formula; space group; experiment; method; remark; bulk over shear modulus; longitudinal sound speed [km/s]; transverse sound speed [km/s]; mean sound speed [km/s]; Debye temperature [K]; minimum lattice thermal conductivity [W/(m K)]
Ba2SrZn6; P6/mmm; -; r2SCAN; metallic, and in good metals electrons carry most of the heat; 2.86; 3.11; 1.52; 1.71; 169; 0.38
Nb2NiGe; P21/m; -; r2SCAN; metallic, and in good metals electrons carry most of the heat; 2.26; 6.04; 3.18; 3.56; 425; 1.1
Mn2Pd8As; P4/mmm; -; r2SCAN; metallic, and in good metals electrons carry most of the heat; 2.69; 4.83; 2.41; 2.70; 324; 0.87
CrSn(SO4)2; C2/m; -; r2SCAN+U; -; 3.04; 4.84; 2.31; 2.60; 325; 0.93
CuSO4; C2/c; -; r2SCAN; -; 1.47; 4.03; 2.41; 2.67; 340; 0.90
C16H8F4I2N4; P-1; -; r2SCAN+rVV10; -; 2.05; 3.32; 1.81; 2.01; 261; 0.73
spinel Ni3O4; -; -; r2SCAN+U; metallic, and in good metals electrons carry most of the heat; 3.00; 6.98; 3.35; 3.77; 525; 1.7
Ba5In5Si; P-6m2; -; r2SCAN; metallic, and in good metals electrons carry most of the heat; 2.24; 2.96; 1.57; 1.75; 159; 0.31
6H-CdI2; P-3m1; CdI2 (CdI2 type, P-3m1): longitudinal speed of sound = 2.312 km/s (298 K, Hill average from single-crystal constants, Brillouin scattering), transverse speed of sound = 1.224 km/s (298 K, Hill average of single-crystal elastic constants, Brillouin scattering), Debye temperature = 123.7 K (298 K, from elastic constants, Hill average of single-crystal elastic constants, Brillouin scattering); r2SCAN+rVV10; -; 1.97; 2.36; 1.30; 1.44; 130; 0.25
Ca13Nb3Si8O36; P1; -; r2SCAN; -; 1.89; 7.14; 3.98; 4.43; 561; 1.5
Zn2TeSe; Cm; -; r2SCAN+rVV10; -; 2.17; 4.14; 2.21; 2.47; 251; 0.56
MgScAlS4; Imma; -; r2SCAN; -; 2.04; 7.27; 3.96; 4.42; 485; 1.1
Li2SrGeS4; I-42m; -; r2SCAN; -; 1.76; 5.14; 2.93; 3.25; 351; 0.80
Ti2NbB4; Immm; -; r2SCAN; metallic, and in good metals electrons carry most of the heat; 1.11; 9.96; 6.37; 7.00; 970; 2.7
Rb4La3CeSe8; R-3m; -; r2SCAN+rVV10; -; 1.71; 3.70; 2.12; 2.36; 218; 0.43
MgCrSF5; P-1; -; r2SCAN+U; -; 1.56; 5.61; 3.30; 3.65; 456; 1.2